bare Ir(111) surface, surface Ir atom (bonded to 9 Ir, and to F of the adsorbate; level with the adsorbate-free surface's top heavy atom; one of 2 alike) beside the adsorbed product of the step WF5* → WF4* + F* (earlier: WF6 dissociates at its bond to F), coverage = 0.98/nm2 by r2SCAN+rVV10 (remark: the product may have lower forms) → Ir-Ir bond length (min) 2.67 Å, maximum bond distance r_max(Ir–Ir) 2.78 Å, Ir–F bond length to the adsorbate 1.94 Å